Compound & Case & Functional & Remark & Result \\
\hline
a free-standing (001) film of 6 cation layers cut from monoclinic (P21/c) ZrO2 & 2×1 cell, bare, doped with 1 Al for Zr and 1 interstitial H per 54 Å² cell, dopants in the outermost cation layer & PBEsol on r2SCAN+rVV10 geometries & not checked against measurements; includes a lasting rearrangement of the host & ΔE$_{sol}$(Al) (corundum + H$_2$O in, monoclinic ZrO$_2$ out) -0.654 eV per Al; change in E$_{vac}$(dopant side) − E$_{vac}$(far side) due to doping -0.59 eV \\
free-standing ($\bar{1}$11) slab of monoclinic (P21/c) HfO$_2$ with 6 cation layers & each face with 2 H$_2$O taken up, 2 Al-for-Hf substitution plus 1 O vacancy per 44 Å² cell, dopants at the surface & r2SCAN+rVV10 & not checked against measurements; includes a lasting rearrangement of the host & E$_{sol}$ (α-Al2O3 and m-HfO$_2$ references) 0.409 eV per Al \\
free-standing 6-cation-layer film of hexagonal P-3m1 La$_2$O$_3$ with (0001) faces & Miller-indexed on a 3.9 × 3.9 × 6.1 Å cell, 2×2 surface supercell, no adsorbates, 1 Al replacing La per 53 Å² cell in the first subsurface cation layer & r2SCAN on r2SCAN+rVV10 geometries & not checked against measurements & solution energy (taking up corundum and giving off hexagonal La2O3) 1.118 eV per Al; change in E$_{vac}$(dopant side) − E$_{vac}$(far side) due to doping 0.61 eV \\